Computed values

Crystal	Case	Theory	Remark	⁶⁹Ga principal hyperfine coupling constant (smallest in magnitude) [MHz]	⁶⁹Ga A-tensor eigenvalue of intermediate magnitude [MHz]	⁶⁹Ga A-tensor eigenvalue of largest magnitude [MHz]
wurtzite GaN	lithium replacing gallium, charge 0, spin 1, about Cs symmetry, nucleus: Ga with 4 N at 1.91 to 1.96 Å, 3.84 Å from the atom with the most spin, mean of 2 alike	HSE06 hybrid DFT	the isotropic part lacks core polarization	-4.50	-6.21	-6.63